First-principles data

LDA (VWN) run on MgZn2-type ZrOs2 finished: density of states within about 0.4 eV of the Fermi level = 0.910 states/eV per atom
DFT-PBEsol run on Ru4Ge3Si (R3), -2% (0001) biaxial strain finished: energy relative to the unstrained cell = 15.69 meV/atom, mean in-plane stress, positive in tension = -8.927 GPa
PET-MAD-S 1.6 (machine-learned potential) run on CaF2-type CoSi2, -1.6% (110) biaxial strain finished: lowest optical phonon at the zone centre (negative if imaginary) = 307.5 cm⁻¹
SevenNet-0 (machine-learned potential) run on Sn3Ge8Si3 (Cm) (remark: without LO-TO splitting) finished: highest zone-center phonon = 384 cm-1
DFT-r2SCAN run on Ti2ZrS3Se3 (P3m1), +4.5% strain applied along the [1-100] axis (remark: doubtful) finished: density of states within about 0.2 eV of the Fermi level = 0.106 states/eV per atom
PET-OMat-S (machine-learned potential) run on Cr3CuZn4 (Im-3m) finished: shear modulus (Hill average) = 46.23 GPa, Young's modulus (Hill average) = 119.0 GPa, highest zone-centre vibration of the computed cell = 267.2 cm⁻¹
MACE-MPA-0 (machine-learned potential) run on In3PAs2 (I-4m2) finished: bulk modulus = 58 GPa
DFT-PBEsol run on MgInGe (F-43m) (remark: without LO-TO splitting) finished: highest zone-center phonon = 180 cm-1